Sn₃C₅ in P-43m, no. 215 was studied in PET-MAD-S 1.6 (machine-learned potential), where its volume equals 13 Å³/atom.

Within PBE, PtNiSi₂(100) surface in Pmn2₁, no. 31 (5.3 Å thick film) is found to have a surface energy of 1.5 J/m2.

Within LDA, ordered LiGa₀.₅Al₀.₅O₂ in C2/m, no. 12 (remark: doubtful) is found to have a hole mass (harmonic mean over directions) of 1.176 m_e.

A 2D sheet of ordered GaSe₀.₅S₀.₅ in P-3m1, no. 164 (1-layer slab) was studied in HSE06@PBE, where its calculated band gap equals 3.1 eV.

A neutral P vacancy in zinc-blende GaP in F-43m (32-atom cell) was studied in SCAN (remark: doubtful), where its net spin moment of the cell equals 0.262 μB and its largest spin moment on one atom equals 0.017 μB.

Rb₂CdI₃Cl in Immm, no. 71 was studied in PBE+D3(BJ), where its energy of formation equals -1.4 eV/atom.

ScAlO₃ in R3c, no. 161 was studied in SevenNet-0 (machine-learned potential) (remark: without LO-TO splitting), where its top optical phonon equals 693 cm-1.

Within HSEsol, zinc-blende AlAs(110) surface (18.1 Å thick film) is found to have an ionization energy of 5.8 eV. In experiments on AlAs (F-43m), the ionisation energy is 6 eV.

Within PBEsol, substitutional W on the Ti site (W_Ti) in TiTaC₂ in Pmmn, no. 59 (site fraction 1/8) is found to have a substitution energy of 1.9 eV.

Within PBE, the (100) surface of GaIn2PAs2 in I-4m2 (8.4 Å film) is found to have a calculated smallest direct gap of 0.898 eV.

InSe(001) surface in Pnnm, no. 58 (8.3 Å thick film) was studied in PBEsol+D3(BJ) (remark: doubtful: it includes the strain energy of another functional's geometry), where its surface energy equals 0.7 J/m2.

Substitutional Si on the Ga site (Si_Ga) (site 5 of 6) in Ga₆P₅As in Cm, no. 8 (site fraction 1/18) was studied in PBE, where its lattice constant a equals 13.19 Å, its lattice constant b equals 3.902 Å, its lattice constant c equals 11.07 Å, its mean distance from the doped site to its 4 nearest neighbours equals 2.388 Å and its change in volume per atom equals -0.654 %.

LaIr₂Si₂(100) surface in I4/mmm, no. 139 (6.2 Å thick film) was studied in PET-OMat-S (machine-learned potential), where its surface energy equals 1.6 J/m2.

FeCo₄(100) surface in C2/m, no. 12 (10.7 Å thick film) was studied in PBEsol, where its work function equals 4.7 eV.

Substitutional Zn on the Ga site (Zn_Ga) (site 2 of 2) in ScInGa₂O₆ in R3, no. 146 (x_Zn = 12.5%) was studied in PBE+U, where its net spin moment of the cell equals 0.998 μB and its largest spin moment on one atom equals 0.103 μB.

Within rev-vdW-DF2, a sheet of SnBiSbS4 in R3m (2 layers) (remark: doubtful) is found to have an ionization energy of 6.0 eV.

A 2D sheet of ordered Hf₀.₂₅Zr₀.₇₅Se₂ in P-3m1, no. 164 (3 monolayers) was studied in PBE+D3(BJ), where its electron affinity equals 5.2 eV.

Within PBEsol, substitutional Zr on the Ce site (Zr_Ce) in C15 CeAl₂ (x_Zr = 25%) is found to have a density of states within about 0.4 eV of the Fermi level of 1.583 states/eV per atom, a spin polarisation near the Fermi level of 36.20 %, a net spin moment of the cell of 2.192 μB and a largest spin moment on one atom of 0.587 μB.

chalcopyrite MgGeP₂ was studied in PET-OMat-S (machine-learned potential), where its volume equals 23 Å³/atom.

Within PBEsol, antifluorite Na₂O is found to have a mean electronic relative permittivity of 3.239, a long-wavelength refractive index (mean over directions) of 1.800 and a birefringence (extraordinary less ordinary index) of 0.000.

Within optB88-vdW, a neutral La antisite on the Al site (La_Al) in MgLaAuAl in F-43m, no. 216 (supercell of 32 atoms) is found to have a density of states within about 0.4 eV of the Fermi level of 0.528 states/eV per atom.

Within AM05, a thin film exposing the (110) face of NiZn (around 12 angstroms thick, outermost zinc swapped out for silver) (remark: doubtful) is found to have a density of states within about 0.2 eV of the Fermi level of 0.553 states/eV per atom.

Substitutional Ba on the Rb site (Ba_Rb) in RbBr in Immm, no. 71 (+3% biaxial strain in the (110) plane, 1/16 doping) was studied in LDA (remark: doubtful: it includes the strain energy of another functional's geometry), where its substitution energy equals 0.4 eV.

ordered Sn₀.₅Ge₀.₅O₂ in Pc, no. 7 was studied in PBEsol+D3(BJ) (remark: doubtful: it includes the strain energy of another functional's geometry), where its energy of formation equals -1.5 eV/atom.